compound, symmetry, case, theory, E_f [eV]
CaCu4In8, C2/m, "neutral In vacancy (site 2 of 4), 26-atom cell, from the pure elements", PET-OMat-S (machine-learned potential), 0.3